DFT results

According to DFT (PBEsol), the (010) surface of In2Al3As5 (space group Cm) (8.3 Å film) has a surface energy per unit area of 0.67 J/m^2.
According to PET-OMat-S (machine-learned potential), Y substituting for Ta (site 2 of 2) in 4Hb-TaSe2 (space group P63/mmc) (1 in 12) (remark: doubtful: it includes the strain energy of another functional's geometry) has an energy of substitution of -0.82 eV.
At the GW (G0W0@r2SCAN) level, a Pb atom occupying a Se lattice site (site 2 of 2) in SeO₂ (space group Pmc2₁) (dopant: Pb, 12.5%) shows a calculated width of the largest electronic gap close to EF of 1.730 eV and a calculated occupied-unoccupied gap of 1.730 eV.
At the r2SCAN meta-GGA level, In₂Au₃Pd₂ (space group C2/m) shows a density of states within about 0.2 eV of the Fermi energy of 0.289 states/eV per atom.
According to DFT (PBEsol), a (010)-oriented surface of La₄N₂SSe₂ (space group C2/m) (film thickness 8.0 Å) has an E_vac − E_VBM of 3.51 eV.
According to HSE06 hybrid DFT, a (101̄0)-oriented surface of InCuSc (space group P6̄2m) (film thickness 6.3 Å) has a density of states within about 0.2 eV of the Fermi energy of 0.644 states/eV per atom.
According to r2SCAN meta-GGA, a P atom occupying a C lattice site in MnYC₂ (space group P6₃/mmc) (1-in-16 replacement) has a density of states within about 0.4 eV of the Fermi energy of 0.356 states/eV per atom, a spin polarization near the Fermi level of 17.63 % and a maximum atom-resolved spin moment of 2.937 μB.
At the vdW-DF3-opt1 level, BiBaSbB₂O₇ (space group R3) (remark: doubtful: it includes the strain energy of another functional's geometry) shows a mixing energy relative to BaSb₂B₂O₇ and BaBi₂B₂O₇ in the R32 structure of 0.888 meV per atom.
At the OFR2 level, Ni₄Te₃SO₄ (space group I4mm) shows a net magnetic moment μ of 0.22 μ_B/atom.
According to r2SCAN meta-GGA, Sr₂NaO₆At (space group Fm3̄m) has a heat of formation of -1.88 eV per atom.
According to r2SCAN meta-GGA, an Al atom occupying a Pt lattice site in Ni₂PtCo (space group P4mm) (1-in-8 replacement) has a density of states within about 0.4 eV of the Fermi energy of 1.002 states/eV per atom, a spin polarization near the Fermi level of -67.78 %, a total spin moment ms of the cell of 28.76 μB and a maximum atom-resolved spin moment of 2.041 μB.
At the PET-OMat-S (machine-learned potential) level, the (010) surface of CdHg2S3 (space group Imm2) (12.4 Å film) shows a surface energy per unit area of 0.18 J/m^2.
At the HSEsol level, a (101̄0) slab of Sn₂Ca (thickness ≈ 12 Å, Pb substituted for the outermost Sn) (remark: doubtful: this k-mesh is coarse for a metal) shows a work function Φ of 4.26 eV.
According to DFT (PBEsol), Sc4CTeS (space group Imma) has a calculated bandgap of 0.00 eV.
At the r2SCAN meta-GGA level, a (101̄0) slab of Sn₂Al₃PtCa₃ (approximately 12 Å thick, indexed in the unit cell of the ordered structure) shows a work function Φ of 3.32 eV.
According to DFT (PBEsol), FeLaSi₂ (space group Cmcm) has an average volume per atom of 17.5 Å3/atom.
At the HSE06 hybrid DFT level, B8As3P5 (space group Cm) shows an average volume per atom of 12.3 Å3/atom.
According to HSE06 hybrid DFT, a (101̄0)-oriented surface of Co₃FeY₂ (space group P6₃/mmc) (film thickness 8.8 Å) has a calculated bandgap of 0.00 eV.
According to AM05, Bi₂Au₃KRb₂ (space group R3̄m) has a calculated width of the largest electronic gap close to EF of 1.031 eV and a calculated occupied-unoccupied gap of 1.031 eV.
At the HSE06 hybrid DFT level, a (110)-oriented surface of Ru₄Zr₅Sc (space group P4/mmm) (film thickness 9.2 Å) (remark: doubtful: it includes the strain energy of another functional's geometry) shows a surface energy per unit area of 1.94 J/m^2.
At the CHGNet 0.3.0 (machine-learned potential) level, a (110)-oriented surface of Al₅Co₄Mn (space group P4/mmm) (film thickness 8.0 Å) shows a surface energy per unit area of 1.24 J/m^2.
At the MACE-MPA-0 (machine-learned potential) level, Co₈Nb (space group Immm) shows an average volume per atom of 11.6 Å3/atom.
At the non-SCC DFTB+LJ (tight binding) level, a freestanding sheet of h-BN (space group P6₃/mmc) (number of layers: 2) shows a calculated bandgap of 3.95 eV. Experimentally, BN (hexagonal, P63/mmc) has a band gap of 5.9 eV (monolayer, 298 K, approximate value).
According to SevenNet-0 (machine-learned potential), Ti2Pt3Zn2 (space group R-3m) has a shear modulus (VRH average) of 16.52 GPa, an E_VRH of 47.42 GPa, a single-crystal elastic constant C11 of 172.9 GPa, a single-crystal elastic constant C12 of 140.6 GPa, a single-crystal elastic constant C13 of 75.87 GPa and a single-crystal elastic constant C33 of 176.8 GPa.
According to PBEsol+DMFT, Co3Ni (space group Pmmn) has a maximum long-time d-shell magnetic moment in the paramagnetic phase of 0.826 μB, a max. instantaneous d moment of 1.623 μB and a m*/m_band of 2.267.
According to EAM (force field), the (10-10) surface of Co2Ag (space group P-3m1) (9.1 Å film) has a surface energy per unit area of 1.20 J/m^2.
At the DFT (PBEsol) level, a neutral Ir vacancy in IrRu₂Si₃ (space group P4/mmm) (24-site supercell) shows a density of states within about 0.4 eV of the Fermi energy of 0.261 states/eV per atom.
At the r2SCAN meta-GGA level, an O atom occupying a C lattice site in RhYBC (space group P4/nmm) (1-in-8 replacement) shows an a of 3.707 angstrom, a c of 7.665 angstrom, an avg. dopant–NN distance of 1.453 angstrom and an atomic volume change ΔΩ/Ω0 of -0.489 %.
According to r2SCAN+SOC, a Ca atom occupying a Cu lattice site in auricupride (Cu₃Au) (1-in-24 replacement) has a density of states within about 0.4 eV of the Fermi energy of 0.296 states/eV per atom.
At the OFR2 level, LaYBiTe (space group R3m) shows a density of states within about 0.2 eV of the Fermi energy of 0.465 states/eV per atom and an average Fermi velocity of 5.758 10⁵ m/s.
According to r2SCAN+SOC, a (110)-oriented surface of Pd₃PtW₂ (space group Pmm2) (film thickness 9.0 Å) has a density of states within about 0.2 eV of the Fermi energy of 0.564 states/eV per atom.
At the optB86b-vdW level, YGe (space group Pnma) shows a density of states within about 0.2 eV of the Fermi energy of 0.472 states/eV per atom.